Computed values

We ran GGA-PBEsol on interstitially dissolved N at the Σ5 (210)[001] symmetric tilt GB of fcc Cu (GB doped with 1 N per 0.14 nm², tension along z (GB normal) at 0 K, ε_xx = ε_yy = 0, 30-site bicrystal, min. width 3.6 Å, inter-GB distance 12 Å, ε_zz referred to the undoped bicrystal length, σ_zz > 0 for tension) (remark: a rearranged structure's, as it has already given way in part) and found that its σ_n at ε = 15% is 11.3 GPa, its σ_n at ε = 18% is 14.0 GPa, its σ_n at ε = 21% is 16.0 GPa, its σ_n at ε = 24% is 17.3 GPa, its σ_n at ε = 27% is 15.6 GPa and its σ_n at ε = 30% is 16.8 GPa.